Computed values

When L12 Pt3Sn (Pm-3m, No. 221) (+3.6% shear deformation between [110] and [001]) is calculated with PET-MAD-S 1.6 (machine-learned potential), the strain energy is 4.426 meV atom⁻¹ and the shear stress is 2.452 GPa.
We ran r²SCAN on Sr2AlNbO6 (Fm-3m) (+2.25% biaxial strain in the (111) plane) and found that its cell volume per atom is 12.2 A^3/atom.
When Ba4Mg3Al (P4/mmm, No. 123) is calculated with GGA-PBEsol (remark: without LO-TO splitting), the ω_max(Γ) is 165 cm⁻¹.
We ran rVV10 on C6H14Cl4CoAs2 (P21/c, No. 14) (remark: doubtful) and found that its electron effective mass m* is 6.05 m₀.
We ran GW (G₀W₀@r2SCAN) on Zr4Pt4SnGeSi2 (Pm) (+2.4% uniaxial strain along [001], other dimensions held) and found that its theoretical Eg (direct) is 1.484 eV.
When scheelite SrWO4 (I41/a, No. 88) (+3% [110] uniaxial strain) is calculated with optB88-vdW, the cell volume per atom is 15.1 A^3/atom.
We ran DFT-LDA on SnMoS2Se2 (C2/m, No. 12) and found that its density of states N(E) averaged over approximately EF ± 0.2 eV is 0.591 states/eV per atom.
When Y2Ni3ZnGe4 (P-4m2) (at 8 GPa) is calculated with HSE, the cell volume per atom is 15.3 A^3/atom.
We ran HSE on AuInGeS4 (I-4, No. 82) and found that its D_calc is 4.991 g cm⁻³, its average nearest-neighbor distance is 2.301 Å, its unit-cell parameter a is 5.790 Å, its c lattice constant is 10.18 Å and its average of the 4 shortest interatomic distances from the Au site is 2.509 Å.
When MnCu2Ga (F-43m, No. 216) is calculated with WC, the density of states N(E) averaged over approximately EF ± 0.2 eV is 0.405 states/eV per atom, the average vF is 6.255 10⁵ m/s, the spin polarization P close to the Fermi level is -12.14 % and the largest atomic spin magnetic moment is 3.245 Bohr magnetons.
We ran GGA-PBEsol on ordered Sn0.5Ge0.5S0.5Te0.5 (Pm, No. 6) (+3% [010] uniaxial strain) and found that its hole eff. mass (directional harmonic avg.) is 0.225 m₀.
When CaMn2NP (Cmcm) is calculated with r2SCAN-L (remark: doubtful: it includes the strain energy of another functional's geometry), the ΔHf is -0.86 eV per atom.